DFT results

α-cristobalite SiO2(101) with 4.9 single silanols per nm², reaction Ge-O-H* + HfCl4 → Ge-O-HfCl3* + HCl (next cycle's ligand exchange; following O-H* + GeCl4 → O-GeCl3* + HCl and then O-GeCl3* + H2O → O-GeCl2(OH)* + HCl and then O-GeCl2(OH)* + H2O → O-GeCl(OH)2* + HCl and then O-GeCl(OH)2* + H2O → O-Ge(OH)3* + HCl; the grafted Ge is bonded to one O of the surface), 1.63 nm² cell by transition-state theory on ωB97M-V//r²SCAN+rVV10 (remark: r2SCAN+rVV10 missed its lab check on barriers; the products lie above the transition state) -> log10 of the rate constant in s⁻¹ from the adsorbed state at 100 °C 1.3, log10 of the rate constant in s⁻¹ from the adsorbed state at 200 °C 3.8, log10 of the rate constant in s⁻¹ from the adsorbed state at 300 °C 5.4, log10 of the rate constant in s⁻¹ from the adsorbed state at 400 °C 6.6